Computed values

- beta-silicon nitride [P63/m], nearest-neighbor V_N–Al_Si pair, charge +2, on the N site with 3 Si at 1.73 Å, atom: N with 2 Si at 1.72 Å and 1 Al at 1.76 Å, 1.8 Å from the defect: DFT (r2SCAN) ground-state Bader charge of N -2.32 e, Bader charge difference Δq of N (defective minus pristine crystal) -0.01 e
- amorphous SiO2 with 4.1 OH per nm², N atom (in a molecule with no bond to the surface; bonded to 2 C and Si; accepting an H bond from O) of intact adsorbed SiH3(NiPr2), coverage 0.69 per nm²: r2SCAN on r2SCAN+rVV10 geometries (remark: one small patch, and a learned potential made the glass; the surface is metastable, as it has a lower form; at best metastable, as a reacted form is lower) Bader charge on N in the ground state -1.49 e, net Bader charge of the core-ionized nitrogen atom, core-hole charge included -1.32 e, adsorbate Bader electron gain in the core-hole state (overstates charge transfer) 0.09
- AlN(10-10) with one OH on each surface Al atom and one H on each surface N atom, surface N atom (bonded to 4 Al; 2.6 Å below the surface's top heavy atom; one of 6 alike): r2SCAN on r2SCAN+rVV10 geometries (remark: the surface is metastable, as it has a lower form) Bader charge on N in the ground state -2.40 e, net Bader charge of the core-ionized nitrogen atom, core-hole charge included -1.76 e
- clean (100)-oriented TiN surface, surface N atom (bonded to 5 Ti, and to C of the adsorbate; 0.1 Å below the adsorbate-free surface's top heavy atom) beside intact adsorbed CO2, coverage 0.86 per nm²: r2SCAN on r2SCAN+rVV10 geometries Bader charge on N in the ground state -1.66 e, net Bader charge of the core-ionized nitrogen atom, core-hole charge included -1.41 e
- hexagonal gallium nitride, nearest-neighbor F_N–Al_Ga pair, charge +2: DFT (r2SCAN) average net Bader charge of 3 nitrogen atoms at a distance of 2.3 Å from the defect centre -1.82 e, average net Bader charge of 2 gallium atoms at a distance of 2.8 Å from the defect centre 1.59 e, Bader atomic charge at a single Ga site (distance to defect centre: 2.9 Å) 1.59 e, Bader atomic charge at a single Ga site (distance to defect centre: 3.0 Å) 1.63 e, Bader atomic charge at a single N site (distance to defect centre: 3.1 Å) -1.60 e, average net Bader charge of 2 gallium atoms at a distance of 3.3 Å from the defect centre 1.63 e
- monoclinic HfO2 [P21/c], S on O's site next to interstitial N, charge -3, on the O site with 3 Hf at 2.04 to 2.14 Å, atom: N with 4 Hf at 2.06 to 2.16 Å and 3 O at 2.41 to 2.59 Å, part of the defect: DFT (r2SCAN) ground-state Bader charge of N -1.62 e